Simulation summary

[rMS-RPBEl] hcp Ni, +2.25% shear deformation between [0001] and [11̄00]: magnetic moment = 0.69 μB/atom; vs lab value: unstrained Ni (fcc, Fm-3m): saturation moment per atom = 0.6 μB
[HSEsol] HfFe2 (Fd-3m), spins parallel: magnetic moment = 1.30 μB/atom; vs lab value: HfFe2 (MgCu2 type, Fd-3m): saturation moment per atom = 0.973 μB
[PBEsol] Mo1 O6 Ta1 V2 (R3, rhombohedral), -0.8% biaxial strain parallel to (0001) (remark: doubtful: the cells may differ in a second way, such as a distortion that only some of them made, so their differences needn't come from the stated change): magnetic moment = 0.31 μB/atom
[PBEsol+SOC] Cu2 Mn1 S3 Se1 Si1 (Cm, monoclinic), same cell size and shape as Cu₂CdSiS₃Se: magnetic moment = 0.62 μB/atom
[LDA] Ge1 Mg1 Mn1 (P4/nmm, tetragonal): magnetic moment = 0.59 μB/atom
[HSE06] Fe3Mn2PdNi6 (Pmm2) (remark: doubtful: the cell isn't fully relaxed): magnetic moment = 1.91 μB/atom
[PBEsol] Fe1 Pd8 Pt3 (P2/m, monoclinic), same cell size and shape as FePt₃Ni₈: magnetic moment = 0.37 μB/atom
[PBEsol] Mg1 Nd1 O1 P1 (R3̄m, rhombohedral), +0.8% biaxial strain parallel to (112̄0): magnetic moment = 0.75 μB/atom
[mBEEF] Ag2MnTeO6 (R3): magnetic moment = 0.30 μB/atom
[r2SCAN+SOC] Pd2 Pu1 Si2 (I4/mmm, tetragonal): magnetic moment = 0.00 μB/atom
[LDA] V4O9 (Pnma), +1.5% uniaxial strain along [010]: magnetic moment = 0.13 μB/atom
[r2SCAN] PdCo2Sn2 (Pmma): magnetic moment = 0.23 μB/atom
[r2SCAN] AlMn (P4/mmm), -1.2% biaxial strain in the (001) plane (remark: not the ground state): magnetic moment = 0.00 μB/atom
[mTASK] Cu2 Mn1 Pt1 (P4/mmm, tetragonal), under an applied pressure of 2.5 GPa: magnetic moment = 1.19 μB/atom
[HSE06] Ni1 Sn2 U2 Zn1 (P6̄m2, hexagonal), +2% biaxial strain parallel to (0001): magnetic moment = 1.03 μB/atom
[HSE06+D3(BJ)] VBr3 (C2/m), spins ferromagnetic: magnetic moment = 0.50 μB/atom